DFT results

GGA-PBEsol predicts that Cd2Hg3S2Se3 (Cm) has an enthalpy of mixing ΔH_mix from the Cm end members Cd5S2Se3 and Hg5S2Se3 of 3.869 meV/atom.